LAK on r2SCAN geometries gives an O atom (bonded to 3 In; 3.32 Å from the defect) at an O vacancy holding one H (charge +1; as H on metal; the missing O was bonded to 3 In; nearest metals In at 1.6 Å, In at 2.2 Å, In at 2.4 Å, In at 3.1 Å and In at 3.8 Å) in a-In2O3 (remark: such values missed their lab check; a learned potential made the glass; includes a lasting rearrangement of the glass) an electric quadrupole coupling constant C_Q of the O-17 nucleus of 4.75 MHz. DFT-r2SCAN gives an O atom (bonded to 1 In and 3 Zn; 3.41 Å from the defect) at interstitial H (charge -1; as H on metal; nearest metals In at 1.8 Å, Zn at 2.2 Å, Zn at 2.5 Å, Zn at 3.2 Å and In at 3.3 Å) in amorphous indium gallium zinc oxide with an atomic ratio of In:Ga:Zn = 5:1:6 (remark: such values missed their lab check; a learned potential made the glass; usually not the lowest form at this charge) an electric quadrupole coupling constant C_Q of the O-17 nucleus of 2.12 MHz and an electric field gradient asymmetry parameter of 0.53. LAK on r2SCAN geometries predicts that an O atom (bonded to 3 In and 1 Zn; 3.16 Å from the defect) at an O vacancy holding two H (charge 0; as two H on metals; the missing O was bonded to 3 In and 1 Ga; nearest metals Ga at 1.9 Å, In at 2.3 Å, In at 2.4 Å, In at 2.8 Å and In at 3.6 Å) in reduced-density amorphous InGaZnO4 (ρ = 5.53 g cm⁻³) (remark: such values missed their lab check; a learned potential made the glass; includes a lasting rearrangement of the glass) has an electric quadrupole coupling constant C_Q of the O-17 nucleus of -1.66 MHz. DFT-r2SCAN predicts that an O atom (bonded to 3 In and 1 Ga; 2.75 Å from the defect) at an O vacancy holding one H (charge +1; as H on metal; the missing O was bonded to 1 In and 2 Ga; nearest metals Ga at 1.8 Å, In at 2.0 Å, Ga at 2.7 Å, Zn at 3.2 Å and In at 3.3 Å) in amorphous indium gallium zinc oxide with an atomic ratio of In:Ga:Zn = 2:1:1 (remark: such values missed their lab check; a learned potential made the glass) has an electric quadrupole coupling constant C_Q of the O-17 nucleus of -1.80 MHz and an electric field gradient asymmetry parameter of 0.61.